DFT results

a wurtzite AlN(0001) capacitor with shorted NiAl(110) electrodes (8 cation planes thick, CsCl-type NiAl strained to fit the film, abrupt single-domain model, polarized from bottom to top, with one N moved from the film's outermost layer into the electrode at the bottom interface, one per 42 Å², neutral cell) was studied in LDA on r2SCAN+rVV10 geometries (remark: not checked against measurements; the electrode is strained by up to 6.0%; an electrode reconstructed), where its energy to move that N into the electrode equals 3.77 eV.